Within r2SCAN, a dilute Sr impurity in AlZr₄C₃ [P6₃/mmc] is found to have a heat of solution of Sr of 1.41 eV, a heat of solution of Sr at saturation of 1.41 eV and a change of volume by one atom of Sr of 8.3 Å³.
A dilute Sr impurity in NbHf₂C₂ [C2/c] was studied in r2SCAN, where its heat of solution of Sr equals 3.55 eV, its heat of solution of Sr at saturation equals 3.55 eV and its change of volume by one atom of Sr equals 8.8 Å³.